Calculated properties

Sn₂GePb [Pmm2] / DFT-PBEsol / cell volume per atom 33.2 Å3/atom
NiCo₃Si₈ [R-3m], -0.5% uniaxial strain parallel to [11-20] / DFT-PBE / cell volume per atom 12.9 Å3/atom
TaNaN₂ [R-3m] / DFT (LDA) / cell volume per atom 11.5 Å3/atom
Nb₂TaCN₂ [Imm2], biaxially strained by +1% in the (010) plane / DFT-PBE / cell volume per atom 11.2 Å3/atom
Cu₅In₃O₄ [Cm], biaxially strained by -2% in the (010) plane / DFT-PBEsol / cell volume per atom 15.4 Å3/atom
Zn₂SbTaAs₄ [Pmm2] / DFT-PBEsol / cell volume per atom 24.7 Å3/atom
SnCsClI₂ [Pmmm], -1% uniaxial strain parallel to [010] / revPBE / cell volume per atom 46.7 Å3/atom
PtCu2NiSi4 [Pm] / PET-OMat-S (machine-learned potential) / cell volume per atom 13.8 Å3/atom